Ti8FeCu3 in P4/mmm; r2SCAN; volume: 14.9 Å³ per atom
Mo6AlSn in Pm-3; r2SCAN; electrons per atom (filled shells, Mo 4d): 5.3; band centre from the Fermi level (filled shells, Mo 4d): -2.72 eV; electrons per atom (filled shells, Al 3p): 2.2; band centre from the Fermi level (filled shells, Al 3p): -3.26 eV; electrons per atom (filled shells, Sn 5s): 1.1; band centre from the Fermi level (filled shells, Sn 5s): -9.25 eV
C12H8CdCl2N2 in C2/c; r2SCAN+rVV10; gap slope with pressure: -110 meV/GPa; calculated gap slope with log volume: 1.47 eV; calculated least direct gap slope with log volume: 1.06 eV; hydrostatic bulk modulus: 13.4 GPa
Sr3Ag4Zn2 in C2/m; r2SCAN; field gradient Vzz (Zn): 6.22 ×10²¹ V/m²; field gradient's asymmetry (Zn): 0.01; quadrupole coupling size (Zn): 18.4 MHz; highest NQR line (Zn): 5.51 MHz
Sc2Cu2In in P4_2/mnm; r2SCAN; permittivity at 633 nm (ε1): -2.2; permittivity at 633 nm (ε2): 18
LuScCCl2 in P3m1; r2SCAN+rVV10; volume: 19.1 Å³ per atom
Cr2Mn4Zn3N3 in C2/c; r2SCAN; mean Bader charge (Cr): 1.04 e; mean Bader charge (Mn): 0.89 e; mean Bader charge (Zn): -0.30 e; mean Bader charge (N): -1.58 e
Ti6GaGe in P-6m2; r2SCAN; resistivity times mean free path along worst axis: 29.1 ×10⁻¹⁶ Ω m²
KVHSe2O7 in P2_1/m; r2SCAN+U shifted to the HSE06 gap; refractive index at long wavelengths: 1.82; electronic permittivity: 3.32; refractive index at 589 nm: 1.85; birefringence at long wavelengths: 0.158; birefringence at 589 nm: 0.170; Abbe number: 37
Fr2RbRuF6 in Fm-3m; r2SCAN; energy above hull: 0.0 meV/atom; density: 6.04 g/cm³; formation energy with spin-orbit coupling: -2.609 eV/atom
Cs2CoBr4Cl2 in Immm; r2SCAN+U+rVV10; net magnetic moment: 0.13 μB per atom
MnZn in P4/nmm; r2SCAN; mean Bader basin volume (Mn): 13.8 Å³; mean Bader basin volume (Zn): 14.8 Å³